the reactant complex of the gas-phase protolysis Al(CH3)2Cl + CH3OH → Al(CH3O)(CH3)2 + HCl, singlet / PW6B95-D3(BJ)//ωB97X-D3(BJ) (remark: not checked against measurements) / enthalpy at 298 K relative to the separated reactants: -92.0 kJ/mol
tin-doped tetragonal ZrO2 (P42/nmc) with 3.12% of cation sites taken by Sn and 1.56% of O sites empty without charge compensation, fully relaxed, single Zr31SnO63 SQS / LDA (remark: the same calculation in r2SCAN+rVV10 missed its lab check) / energy relative to the polar Pca21 phase: 2.7 meV per formula unit
wurtzite-type Al0.75Sc0.25N with boron substituted on 8.33% of the cation sites, film orientation (0001), -1% biaxial strain, single quasi-random Al32Sc12B4N48 supercell, mono-domain / LDA (remark: the same calculation in r2SCAN+rVV10 missed its lab check) / piezoelectric constant d33,f of a clamped film (along its normal): 8.90 pm/V
amorphous phase of In-Ga-Zn-O with 1:2:1 cation stoichiometry, Ga atom (neighbours O at 1.80, 1.86 and 1.92 Å; nearest metal Ga at 2.78 Å; 2.54 Å from the defect) with the most spin in its sphere at an O vacancy holding one H (charge 0; as H on metal; the missing O was bonded to 1 In, 1 Ga and 1 Zn; nearest metals In at 2.0 Å, Zn at 2.1 Å, Ga at 2.5 Å, Ga at 3.2 Å and Zn at 3.5 Å) / r2SCAN (remark: a learned potential made the glass; this form is never the stable one in HSE06) / net s spin on the atom (in its PAW sphere): 0.070 electrons / net p spin on the atom (in its PAW sphere): 0.101 electrons / net d spin on the atom (in its PAW sphere): 0.017 electrons
the reaction ScCp2* + H* → Sc(Cp)* + CpH* on Al/Sc-terminated Al3Sc(111) / harmonic transition-state theory on r2SCAN+rVV10//rev-vdW-DF2 (remark: the same calculation in rev-vdW-DF2 missed its lab check on barriers; only an estimate, as no saddle converged) / log10 of the forward rate constant in s⁻¹ (200 °C, per site at unit coverages): -2.9 / log10 of the forward rate constant in s⁻¹ (300 °C, per site at unit coverages): -0.2 / log10 of the forward rate constant in s⁻¹ (400 °C, per site at unit coverages): 1.8 / log10 of the backward rate constant in s⁻¹ (300 °C, per site at unit coverages): 7.8
the reaction MoO2Cl2(g) + CH3OH(g) → Mo(s) + CO2(g) + 2 HCl(g) + H2O(g) / optB88-vdW//rev-vdW-DF2 (remark: this method missed its lab check, putting depositions too far uphill) / electronic reaction energy: 1.56 eV / reaction free energy with each gas at 1 bar (200 °C): 0.23 eV / reaction free energy with each gas at 1 bar (300 °C): 0.00 eV / reaction free energy with each gas at 1 bar (400 °C): -0.24 eV
the gas-phase dissociative ionization e⁻ + AsH2(OH) → AsH(OH)⁺ + H + 2 e⁻ / r2SCAN-D4//ωB97X-D3(BJ) (remark: not checked against measurements) / thermochemical threshold energy at 0 K: 11.29 eV
InGaZnO4 (amorphous, low density, 5.53 g/cm³), O atom (neighbours Ga at 1.83 Å (which has 4 O), Zn at 1.93 Å (4 O), Zn at 1.95 Å (4 O); H at 2.14 Å; 2.14 Å from the defect) at interstitial H (charge 0; as H on metal; nearest metals Zn at 1.8 Å, In at 2.4 Å, Zn at 2.5 Å, In at 2.9 Å and Ga at 3.2 Å) / LAK on r2SCAN geometries (remark: a learned potential made the glass; this form is never the stable one in HSE06) / net s spin on the atom (in its PAW sphere): 0.010 electrons / net p spin on the atom (in its PAW sphere): 0.182 electrons